Computed values

formula  system  theory  remark  C_Q(¹⁷O) [MHz]
low-density a-InGaZnO4 (ρ = 4.75 g/cm³)  O atom (bonded to 2 In and 1 Ga at 1.91 to 2.12 Å), defect-free, quenched sample 4  HSE06 on r²SCAN geometries  such values missed their lab check; a learned potential made the glass  6.23